DFT results

Task: estimate the PBE0 result for Pb2Zn3S2Se3 [R3m].
Answer: mean atomic volume 27.0 Å^3/atom

Task: estimate the DFT (PBEsol) result for trigonal Pb<sub>4</sub>Zn<sub>2</sub>Se<sub>5</sub>Te [No. 164].
Answer: elastic tensor component C<sub>33</sub> 91.33 GPa, elastic tensor component C<sub>44</sub> 32.50 GPa, Poisson's ratio (Voigt–Reuss–Hill average) 0.331, polycrystalline longitudinal sound velocity 3.315 km s⁻¹, transverse acoustic velocity v<sub>T</sub> in polycrystalline form 1.667 km s⁻¹ and Debye temperature (elastic) 189.0 K